Computed values

Calculations on a V_O + H + F complex near the a-Al2O3/a-SiO2 interface (at a depth of 1.2 Å in amorphous Al2O3 from interface 1) with r²SCAN (remark: one site in one model; includes a wider rearrangement of the stack; not checked against measurements) yield an Eb relative to isolated H and F atoms (positive if bound), charge state q = 0 before and after binding of 10.53 eV and a H+F co-passivation binding energy relative to one free atom of each (positive if bound), EF = E_VBM + Eg of amorphous Al2O3 of 10.53 eV.
With HSE06, we obtain for an O vacancy with added H and F near the interface of amorphous Al2O3 on amorphous InGaZnO4 (5.1 Å into the amorphous Al2O3 from interface 1) (remark: one site in one model; not checked against measurements) an Eb relative to isolated H and F atoms (positive if bound), charge state q = +1 before and after binding of 6.74 eV and an Eb relative to isolated H and F atoms (positive if bound), charge state q = 0 before and after binding of 8.63 eV.